Simulation summary

Task: estimate the PBEsol with the coupling to phonons result for orthorhombic Ti2VC3 (Immm).
Answer: γ 7.40 mJ/(mol K²)